Relaxed structures from a DFT study of Fe on Al's site at the Al core of the 30° Shockley partial in AlAs (F-43m)

They can include metastable forms and reference structures, such as a clean host or a free molecule. Learned potentials proposed many of the starting structures, and made any amorphous part.

The defect in the dipole's cell (Al287As288Fe, charge +3, net moment 4 μB), relaxed in r2SCAN:
576
Lattice="21.4726 -19.6914 0.9582 20.3661 19.6914 -0.876 0 0 16.0645" pbc="T T T"
As 12.511 9.411 -0.366
Al 14.845 10.226 -0.257
Al 28.766 10.24 -0.311
As 17.216 6.144 -0.195
As 24.183 6.138 -0.154
Al 19.537 6.956 -0.16
Al 26.484 6.97 -0.208
As 19.51 9.413 -0.187
As 26.461 9.417 -0.227
Al 21.829 10.228 -0.18
As 14.869 12.699 -0.249
As 21.831 12.686 -0.158
Al 17.204 13.51 -0.174
Al 24.145 13.503 -0.184
As 21.942 2.858 -0.063
Al 17.285 3.689 -0.121
Al 24.24 3.685 -0.081
As 17.262 15.978 -0.105
As 24.166 15.961 -0.118
Al 19.602 16.809 -0.073
As 12.997 -0.459 0.131
As 19.772 -0.411 0.072
As 26.715 -0.427 0.111
Al 15.242 0.418 0.051
Al 22.079 0.406 0.069
Al 28.975 0.453 0.074
As 17.596 -3.682 0.207
As 24.582 -3.696 0.226
Al 19.906 -2.866 0.182
Al 13.017 -2.92 0.281
Al 26.899 -2.885 0.27
As 29.334 -6.97 0.404
As 31.681 -3.63 0.411
Al 10.744 -6.301 0.459
Al 31.662 -6.13 0.497
As 10.779 -3.892 0.465
As 8.402 -7.013 0.589
Al 6.101 -2.9 0.699
Al 34.043 -2.898 0.757
As 6.144 -0.429 0.837
Al 3.906 0.445 0.935
As 34.306 -0.42 1.03
As 41.238 -0.415 1.024
Al 38.941 0.426 1.06
As 4.235 2.886 1.191
Al 6.598 3.681 1.266
Al 34.597 3.793 1.408
As 6.652 6.142 1.374
Al 32.227 0.67 1.452
As 34.594 6.223 1.483
As 32.273 3.045 1.647
Al 8.999 6.921 1.561
Al 11.344 10.241 1.622
As 11.441 2.817 1.668
As 13.706 6.136 1.718
Al 29.943 7.027 1.68
As 29.94 9.463 1.686
As 9.594 -0.613 1.751
Al 13.764 3.676 1.794
As 27.655 6.167 1.799
Al 16.036 6.953 1.797
As 16.018 9.417 1.763
As 22.989 9.411 1.827
Al 18.346 10.229 1.816
Al 25.3 10.229 1.789
As 18.36 12.693 1.835
As 25.296 12.681 1.809
As 18.459 2.864 1.911
As 25.408 2.863 1.938
Al 20.772 3.682 1.932
Al 27.683 3.721 1.861
As 20.705 6.137 1.858
Al 23.017 6.956 1.852
Al 20.685 13.511 1.857
As 20.734 15.973 1.927
Al 23.057 16.806 1.915
Al 21.082 -15.978 2.139
As 16.314 -0.411 2.114
As 23.258 -0.422 2.094
As 30.2 -0.408 2.126
Al 11.786 0.403 2.058
Al 18.617 0.413 2.078
Al 25.549 0.412 2.093
As 18.756 -16.81 2.165
As 21.145 -13.521 2.23
Al 23.472 -12.705 2.247
As 21.083 -3.688 2.199
Al 16.442 -2.866 2.218
Al 23.396 -2.877 2.214
Al 16.546 -12.666 2.282
As 16.535 -10.22 2.32
As 23.493 -10.243 2.283
Al 18.852 -9.409 2.279
Al 25.821 -9.436 2.333
As 18.825 -6.956 2.269
As 25.815 -6.969 2.313
Al 14.184 -6.156 2.347
Al 21.142 -6.144 2.26
As 14.143 -3.7 2.309
As 28.112 -3.688 2.31
Al 28.142 -6.163 2.388
Al 9.563 -3.013 2.391
Al 30.441 -2.882 2.366
As 30.493 -10.289 2.481
Al 11.894 -9.434 2.457
As 11.881 -6.993 2.491
As 32.835 -6.964 2.532
Al 7.238 -6.203 2.607
Al 35.176 -6.178 2.71
As 7.252 -3.754 2.658
Al 7.495 0.414 2.726
As 35.226 -3.698 2.773
Al 37.585 -2.891 2.866
As 2.828 -0.421 2.948
Al 0.54 0.425 2.988
As 37.759 -0.421 3.051
Al 35.501 0.477 3.073
As 7.818 2.821 3.26
As 35.676 2.912 3.397
Al 33.443 7.014 3.518
Al 10.188 3.584 3.61
As 10.181 6.069 3.598
Al 31.083 3.806 3.682
As 31.122 6.23 3.667
Al 12.51 6.928 3.704
As 12.511 9.408 3.652
Al 28.774 10.256 3.705
As 14.945 2.857 3.843
As 17.21 6.136 3.822
Al 26.487 6.977 3.81
As 19.511 9.413 3.828
As 26.467 9.426 3.79
Al 14.844 10.224 3.76
Al 21.831 10.232 3.836
As 14.866 12.697 3.769
Al 17.202 13.505 3.843
Al 24.159 13.515 3.831
As 28.845 2.899 3.88
Al 17.274 3.678 3.899
Al 24.245 3.691 3.936
As 24.187 6.143 3.863
Al 19.533 6.953 3.857
As 21.841 12.693 3.857
As 17.254 15.973 3.913
As 24.212 15.978 3.896
Al 19.592 16.803 3.945
As 21.948 2.861 3.952
As 22.22 -16.809 4.141
As 19.804 -0.416 4.085
As 26.738 -0.426 4.121
Al 15.088 0.411 4.088
Al 22.098 0.409 4.087
Al 28.999 0.467 4.1
Al 17.636 -15.961 4.19
Al 24.556 -15.982 4.162
Al 19.998 -12.689 4.246
As 17.612 -3.691 4.222
As 24.584 -3.694 4.242
Al 19.917 -2.87 4.199
As 12.75 -0.426 4.194
As 17.675 -13.507 4.278
As 24.625 -13.524 4.258
Al 26.961 -12.717 4.33
As 20.005 -10.233 4.284
Al 15.38 -9.416 4.341
Al 22.328 -9.421 4.287
As 15.356 -6.968 4.338
As 22.31 -6.961 4.276
Al 24.634 -6.157 4.308
Al 17.666 -6.145 4.28
Al 12.959 -2.879 4.301
Al 26.903 -2.886 4.288
As 26.991 -10.25 4.354
As 13.07 -10.245 4.429
As 29.335 -6.966 4.42
As 31.685 -3.629 4.431
Al 29.326 -9.448 4.465
Al 10.688 -6.139 4.483
Al 31.664 -6.132 4.513
As 10.645 -3.652 4.495
As 8.394 -6.988 4.605
Al 6.171 -2.898 4.71
Al 34.048 -2.902 4.779
As 6.426 -0.432 4.804
Al 4.086 0.414 4.921
As 41.2 -0.422 5.047
As 34.3 -0.417 5.05
Al 38.919 0.431 5.087
As 4.263 2.87 5.197
Al 6.614 3.672 5.264
Al 34.603 3.801 5.443
As 6.661 6.136 5.377
As 34.596 6.229 5.513
Al 32.257 0.67 5.62
Al 9.003 6.922 5.57
Al 11.344 10.243 5.637
As 11.398 2.787 5.709
As 32.279 3.048 5.683
As 13.694 6.117 5.739
Al 29.948 7.015 5.693
As 29.942 9.453 5.694
Al 13.741 3.651 5.82
As 27.656 6.165 5.814
Al 16.027 6.943 5.814
As 16.015 9.408 5.778
As 22.987 9.41 5.843
Al 18.344 10.225 5.832
Al 25.297 10.226 5.805
As 18.361 12.689 5.849
As 25.29 12.677 5.829
As 18.463 2.864 5.924
Al 20.774 3.683 5.946
Al 27.683 3.72 5.89
As 20.705 6.138 5.873
Al 23.016 6.956 5.868
Al 20.687 13.51 5.87
As 20.739 15.973 5.936
Al 23.062 16.811 5.917
As 25.409 2.861 5.954
As 16.331 -0.418 6.068
As 23.266 -0.42 6.114
Al 18.627 0.412 6.064
Al 25.561 0.411 6.111
As 18.75 -16.807 6.183
Al 21.078 -15.974 6.157
As 21.141 -13.517 6.247
As 21.085 -3.687 6.221
Al 16.442 -2.872 6.217
Al 23.399 -2.877 6.233
As 30.199 -0.413 6.153
Al 16.549 -12.664 6.304
Al 23.468 -12.697 6.264
As 16.536 -10.218 6.343
As 23.491 -10.238 6.299
Al 18.854 -9.408 6.298
As 18.826 -6.954 6.291
As 25.815 -6.967 6.33
Al 14.187 -6.163 6.346
Al 21.143 -6.144 6.279
As 14.143 -3.709 6.286
As 28.112 -3.688 6.329
Al 11.66 0.39 6.276
Al 11.894 -9.443 6.437
Al 25.821 -9.433 6.352
As 11.883 -7.002 6.436
Al 28.143 -6.163 6.407
Al 30.443 -2.888 6.392
As 30.494 -10.288 6.494
As 32.835 -6.961 6.55
Al 7.232 -6.212 6.636
Al 9.536 -3.008 6.628
Al 35.177 -6.176 6.728
As 7.229 -3.768 6.712
As 35.226 -3.696 6.796
Al 37.586 -2.892 6.887
As 2.857 -0.413 6.895
Al 7.365 0.439 6.947
Al 0.563 0.426 6.961
As 37.754 -0.422 7.079
Al 35.497 0.479 7.113
As 9.54 -0.604 7.251
As 7.78 2.857 7.296
As 35.679 2.912 7.425
Al 33.437 7.038 7.544
Al 10.166 3.603 7.639
As 10.172 6.082 7.616
Al 31.089 3.806 7.725
As 31.122 6.234 7.689
Al 12.506 6.932 7.72
As 12.511 9.411 7.667
Al 28.766 10.239 7.717
As 17.215 6.144 7.837
Al 26.483 6.968 7.828
As 19.51 9.414 7.845
As 26.461 9.416 7.805
Al 14.846 10.223 7.775
As 14.871 12.696 7.784
Al 24.144 13.504 7.848
As 14.968 2.859 7.856
As 28.85 2.897 7.903
Al 17.285 3.689 7.911
As 24.182 6.138 7.878
Al 19.537 6.956 7.873
Al 21.828 10.229 7.853
As 21.83 12.687 7.874
Al 17.207 13.506 7.858
As 17.267 15.974 7.928
As 24.166 15.961 7.914
As 21.943 2.858 7.969
Al 24.242 3.685 7.955
Al 19.607 16.808 7.959
As 22.227 -16.809 8.149
As 19.775 -0.411 8.104
As 26.744 -0.425 8.139
Al 15.241 0.418 8.084
Al 22.082 0.405 8.103
Al 29.006 0.464 8.135
Al 17.638 -15.961 8.212
Al 24.564 -15.984 8.167
As 17.596 -3.683 8.239
Al 19.906 -2.866 8.214
As 12.996 -0.459 8.163
As 17.677 -13.508 8.297
As 24.629 -13.525 8.265
Al 19.999 -12.689 8.265
Al 26.967 -12.726 8.34
As 20.008 -10.233 8.301
Al 22.33 -9.421 8.306
As 22.313 -6.962 8.292
Al 24.636 -6.155 8.325
Al 17.656 -6.138 8.297
As 24.587 -3.693 8.259
Al 13.017 -2.92 8.313
Al 26.906 -2.885 8.309
As 26.993 -10.257 8.368
As 13.052 -10.212 8.448
Al 15.371 -9.406 8.359
As 15.342 -6.955 8.357
As 29.335 -6.967 8.438
Al 29.327 -9.451 8.481
Al 10.743 -6.301 8.49
Al 31.664 -6.131 8.533
As 10.778 -3.893 8.497
As 31.685 -3.628 8.455
As 8.402 -7.014 8.618
Al 6.1 -2.899 8.731
Al 34.048 -2.894 8.803
As 6.144 -0.428 8.868
Al 3.907 0.446 8.966
As 34.288 -0.411 9.08
As 41.255 -0.417 9.051
Al 38.965 0.428 9.093
As 4.235 2.886 9.222
Al 6.598 3.681 9.298
As 6.653 6.142 9.405
Al 34.601 3.798 9.473
As 34.596 6.228 9.525
Al 8.999 6.921 9.594
As 11.44 2.817 9.701
As 32.279 3.053 9.724
Al 29.942 7.03 9.71
As 29.939 9.465 9.711
Al 11.343 10.243 9.655
As 9.593 -0.613 9.783
Al 32.286 0.67 9.834
Al 13.763 3.676 9.826
As 13.706 6.136 9.751
As 27.656 6.164 9.83
Al 16.036 6.953 9.83
As 16.019 9.416 9.796
Al 18.346 10.229 9.849
Al 25.3 10.229 9.821
As 25.295 12.682 9.84
As 18.459 2.864 9.943
Al 27.688 3.717 9.916
As 20.705 6.138 9.89
Al 23.017 6.956 9.885
As 22.989 9.411 9.859
As 18.36 12.692 9.869
Al 20.685 13.511 9.89
Al 23.057 16.806 9.947
As 25.411 2.861 9.97
Al 20.772 3.682 9.964
As 20.735 15.973 9.961
As 16.314 -0.411 10.146
As 23.269 -0.42 10.122
Al 11.785 0.403 10.09
Al 18.617 0.413 10.11
Al 25.564 0.411 10.129
As 18.761 -16.807 10.199
Al 21.086 -15.977 10.172
As 21.085 -3.687 10.23
Al 16.442 -2.866 10.249
Al 23.398 -2.876 10.247
As 30.186 -0.413 10.183
As 21.146 -13.519 10.262
Al 16.548 -12.664 10.321
Al 23.474 -12.704 10.279
As 23.493 -10.243 10.315
Al 18.854 -9.407 10.312
As 18.826 -6.954 10.302
As 25.815 -6.969 10.346
Al 21.143 -6.143 10.292
As 14.143 -3.7 10.341
As 28.112 -3.688 10.348
As 16.536 -10.218 10.353
Al 25.821 -9.435 10.366
Al 14.184 -6.155 10.379
Al 28.142 -6.162 10.424
Al 9.562 -3.013 10.422
Al 30.442 -2.883 10.418
As 30.493 -10.289 10.513
Al 11.894 -9.433 10.489
As 11.881 -6.992 10.522
As 32.834 -6.962 10.568
Al 7.238 -6.203 10.637
Al 35.178 -6.179 10.741
As 7.251 -3.754 10.69
As 35.232 -3.705 10.806
Al 7.494 0.414 10.759
Al 37.589 -2.892 10.898
As 2.832 -0.421 10.98
Al 0.545 0.425 11.022
As 37.797 -0.427 11.073
Al 35.541 0.456 11.121
As 7.817 2.821 11.293
As 35.686 2.903 11.445
Al 10.188 3.584 11.642
As 10.18 6.068 11.63
Al 33.438 7.023 11.558
As 31.113 6.257 11.699
Al 12.509 6.929 11.736
As 12.511 9.408 11.684
Al 28.773 10.259 11.734
Al 31.095 3.835 11.758
Al 26.488 6.976 11.842
As 26.468 9.426 11.82
Al 14.844 10.224 11.792
As 14.866 12.696 11.802
As 14.945 2.858 11.875
As 28.859 2.893 11.918
Al 17.274 3.678 11.931
As 17.21 6.136 11.854
As 24.188 6.142 11.894
Al 19.533 6.953 11.89
As 19.511 9.413 11.861
Al 21.831 10.232 11.869
As 21.841 12.693 11.89
Al 17.201 13.506 11.876
Al 24.159 13.515 11.863
As 17.254 15.972 11.947
As 24.212 15.978 11.929
As 21.948 2.861 11.983
Al 24.246 3.689 11.969
Al 19.591 16.803 11.978
As 19.806 -0.415 12.114
Al 15.088 0.411 12.12
Al 22.1 0.409 12.114
As 22.222 -16.808 12.173
Al 17.635 -15.961 12.227
Al 24.557 -15.982 12.195
Al 19.918 -2.869 12.23
As 12.751 -0.426 12.226
As 26.744 -0.419 12.157
Al 29.024 0.454 12.189
As 17.68 -13.507 12.312
As 24.626 -13.524 12.29
Al 20 -12.689 12.279
As 20.007 -10.232 12.317
Al 22.329 -9.42 12.32
As 22.31 -6.961 12.308
Al 24.633 -6.155 12.34
Al 17.667 -6.143 12.312
As 17.613 -3.689 12.254
As 24.583 -3.693 12.274
Al 12.959 -2.878 12.333
Al 26.9 -2.878 12.325
Al 26.961 -12.717 12.362
As 26.992 -10.25 12.386
Al 15.381 -9.412 12.374
As 15.357 -6.964 12.37
As 13.071 -10.237 12.462
Al 29.326 -9.447 12.497
As 29.336 -6.965 12.453
Al 10.688 -6.137 12.514
Al 31.663 -6.119 12.548
As 10.645 -3.651 12.527
As 31.689 -3.62 12.475
As 8.394 -6.985 12.635
Al 6.171 -2.898 12.743
Al 34.06 -2.868 12.803
As 6.425 -0.433 12.838
As 34.296 -0.406 13.034
Al 4.085 0.414 12.956
As 41.207 -0.423 13.081
Al 38.927 0.427 13.123
As 4.263 2.869 13.23
Al 6.614 3.671 13.297
As 6.661 6.135 13.41
Al 34.578 3.805 13.48
As 34.602 6.237 13.544
Fe 32.256 0.68 13.622
Al 9.003 6.922 13.603
As 11.398 2.787 13.742
As 32.276 3.056 13.716
Al 29.942 7.033 13.724
As 29.938 9.468 13.727
Al 11.344 10.245 13.669
As 13.694 6.117 13.771
As 27.655 6.166 13.845
Al 16.027 6.944 13.846
As 16.015 9.409 13.811
Al 25.299 10.226 13.837
Al 13.741 3.651 13.853
Al 27.688 3.717 13.917
As 20.706 6.138 13.905
Al 23.017 6.955 13.899
As 22.988 9.409 13.875
Al 18.344 10.226 13.865
As 18.36 12.69 13.883
As 25.291 12.677 13.861
Al 20.686 13.511 13.903
As 18.463 2.864 13.956
As 25.409 2.862 13.986
Al 20.774 3.683 13.977
As 20.737 15.973 13.97
Al 23.061 16.811 13.951
As 16.332 -0.417 14.1
As 23.259 -0.42 14.145
Al 18.628 0.413 14.094
Al 25.553 0.41 14.138
As 18.756 -16.809 14.216
Al 21.08 -15.975 14.191
Al 16.442 -2.871 14.249
As 30.212 -0.401 14.222
As 21.143 -13.518 14.279
Al 16.551 -12.659 14.335
Al 23.468 -12.698 14.296
As 23.49 -10.239 14.331
Al 18.856 -9.406 14.331
As 18.826 -6.952 14.324
Al 21.143 -6.143 14.311
As 14.144 -3.707 14.318
As 21.084 -3.687 14.253
Al 23.397 -2.876 14.264
Al 11.66 0.39 14.308
As 16.539 -10.213 14.375
Al 25.819 -9.435 14.384
As 25.812 -6.971 14.362
Al 14.188 -6.16 14.378
Al 28.139 -6.165 14.438
As 28.105 -3.696 14.36
Al 30.424 -2.856 14.422
As 30.494 -10.289 14.526
Al 11.894 -9.437 14.47
As 11.884 -6.997 14.468
As 32.834 -6.961 14.581
Al 7.233 -6.213 14.668
As 7.23 -3.769 14.745
Al 9.536 -3.008 14.66
Al 35.174 -6.172 14.758
As 35.225 -3.695 14.82
Al 37.581 -2.883 14.917
As 2.854 -0.413 14.931
Al 0.558 0.424 15
Al 7.365 0.438 14.98
As 37.742 -0.416 15.105
Al 35.464 0.461 15.085
As 9.54 -0.604 15.283
As 7.78 2.856 15.329
As 35.68 2.897 15.441
As 10.172 6.082 15.648
Al 33.433 7.042 15.567
Al 10.166 3.603 15.672
Al 31.093 3.831 15.714
As 31.113 6.257 15.72
Al 12.506 6.933 15.752
As 14.968 2.859 15.888
As 28.855 2.898 15.929
As 22.227 -16.81 16.183
Al 17.631 -15.965 16.239
Al 24.564 -15.985 16.2
As 17.678 -13.511 16.327
As 24.629 -13.526 16.298
Al 19.998 -12.691 16.296
As 20.008 -10.235 16.333
Al 22.329 -9.422 16.338
As 22.312 -6.964 16.325
Al 17.657 -6.138 16.329
Al 26.966 -12.727 16.372
As 26.993 -10.258 16.401
Al 15.371 -9.404 16.39
As 15.342 -6.953 16.389
Al 24.633 -6.157 16.356
As 13.052 -10.207 16.48
Al 29.326 -9.452 16.513
